According to PBE, SnSi3 (P-4m2, No. 115) (-0.75% biaxial strain in the (001) plane) has an E_strain of 1.135 meV/atom and a mean in-plane stress (negative in compression) of -0.971 GPa.